Calculated properties

When the recoil ejection of F from the surface of fluorinated rutile GeO2(110), with 5.6 terminal F and 5.6 bridging F per nm² (primary knock-on atom F in the topmost position, 1 F–Ge bond to the slab, directed along the normal toward vacuum, 1.07 nm² cell, 0 K) is calculated with r2SCAN meta-GGA, the F–Ge distance (bond to the surface, before recoil) is 1.74 angstrom, the pre-recoil Bader charge Q$_B$ of the F that receives the kick is -0.65 e and the pre-recoil average Bader net charge of the germanium atoms bonded to it is 2.45 e.